DFT results

With DFT (PBE), we obtain for monoclinic hafnium zirconium niobium oxide HfZrNb2O8 (space group P2/m) (uniaxial strain ∥ [001]: +1.6%) a total energy per atom referenced to zero strain of 1.073 meV/atom and a stress along the uniaxial loading direction (positive for tension) of 2.558 GPa.

Calculations on orthorhombic BaSrZrPbO6 (space group Pmmm) with DFT (PBEsol) yield a conduction-band effective mass of 0.31 m₀.